DFT results

We ran r2SCAN on EuSi6 in Cmcm and found that its ΔE$_{f}$ is -0.10 eV per atom.
When monoclinic PdGa$_{2}$Br$_{8}$ in C2/m, monoclinic is calculated with r2SCAN+rVV10, the ΔE$_{f}$ is -0.77 eV per atom.
When trigonal CsDyMnCl$_{6}$ in P312, trigonal is calculated with r2SCAN+U+rVV10, the ΔE$_{f}$ is -2.23 eV per atom.
When hexagonal MgNb$_{3}$Se$_{6}$ in P6$_{3}$22, hexagonal is calculated with r2SCAN, the ΔE$_{f}$ is -1.14 eV per atom.
We ran r2SCAN+rVV10 on monoclinic Tl$_{2}$BaNbCl$_{8}$ in P2/m, monoclinic and found that its ΔE$_{f}$ is -1.77 eV per atom.
When tetragonal BaMg$_{2}$GaGe in I4mm, tetragonal is calculated with r2SCAN, the ΔE$_{f}$ is -0.49 eV per atom.
When monoclinic Li$_{3}$MnNbO$_{6}$ in C2, monoclinic is calculated with r2SCAN+U, the ΔE$_{f}$ is -2.46 eV per atom.
When monoclinic RbBa$_{2}$CrBr$_{8}$ in P2/m, monoclinic is calculated with r2SCAN+U+rVV10, the ΔE$_{f}$ is -1.90 eV per atom.
When hexagonal Y$_{3}$Au$_{7}$Sn$_{3}$ in P6$_{3}$/m, hexagonal is calculated with r2SCAN, the ΔE$_{f}$ is -0.70 eV per atom.
We ran r2SCAN on monoclinic Rh$_{7}$Ir$_{3}$ in C2/m, monoclinic and found that its ΔE$_{f}$ is -0.01 eV per atom.
We ran r2SCAN on tetragonal VPdPt$_{14}$ in P4/mmm, tetragonal and found that its ΔE$_{f}$ is -0.15 eV per atom.
When tetragonal RhAuAl$_{2}$ in P4/mmm, tetragonal is calculated with r2SCAN, the ΔE$_{f}$ is -0.71 eV per atom.
We ran r2SCAN on Cs2RuF6 in I4/mmm and found that its ΔE$_{f}$ is -2.61 eV per atom.
When rhombohedral Mn$_{2}$PdCuSb$_{2}$ in R3m, rhombohedral is calculated with r2SCAN, the ΔE$_{f}$ is -0.32 eV per atom.
We ran r2SCAN+U on orthorhombic CuMg$_{14}$VO$_{16}$ in Pmmm, orthorhombic and found that its ΔE$_{f}$ is -2.84 eV per atom.
When rhombohedral Tl$_{2}$InUI$_{6}$ in R3, rhombohedral is calculated with r2SCAN+U, the ΔE$_{f}$ is -0.91 eV per atom.